Simulation summary

1. orthorhombic SrLiBS3 [Pnma]: DFT-HSE06 theoretical smallest direct gap 3.46 eV, theoretical SOC-corrected band gap 3.42 eV